Ca2PbCdCl8 (#10) by HSE06 => computed band gap 4.97 eV
KEu2Cd2Sb3 (#62) by HSE06 => computed band gap 0.00 eV
Sc5SnGe2 (#140) by r2SCAN => computed band gap 0.00 eV
Ba4BiSbN (#107) by r2SCAN+rVV10 => computed band gap 0.00 eV
usovite-type Ba2CaMnFe2F14 by r2SCAN+U => computed band gap 1.64 eV
Cs3ScF6 (#14) by r2SCAN => computed band gap 7.30 eV
Nb2TeO8 (#12) by HSE06 => computed band gap 3.90 eV
Rb3Ag2CeF9 (P-3m1) by HSE06 => computed band gap 1.34 eV